Calculated properties

- F-43m AlAs containing 6.8×10²⁰ cm⁻³ of Cd_Al defects (3.12% of Al sites), periodically doped with neutral impurities, r2SCAN cell parameters from before doping, excluding SOC: DFT (r2SCAN) (remark: not checked against measurements; the mass is rough, as the band is strongly mixed) band velocity relative to the undoped band's (corrected for the array's band folding, at the Fermi surface) 0.96
- Si(100)-(2×1), with one OH and one H on each dimer, and every OH on the same side of the row, S atom (in F2S, which has no bond to the surface; bonded to 2 F; accepting an H bond from O) of reacted SF4 (split into F2S (with no bond to the surface) and 2 × F (on Si)), coverage 0.85 per nm²: HSE06 ΔSCF on r²SCAN+rVV10 geometries (remark: not checked against measurements; the surface is metastable, as it has a lower form; other products may be lower; less sure, as electrons probably drifted into a level that the hole pulls down; a charge-transfer final state, so the main line may lie higher) core-level S 2p3/2 binding-energy shift (relative to S bonded to 4 F in gaseous SF4) -6.84 eV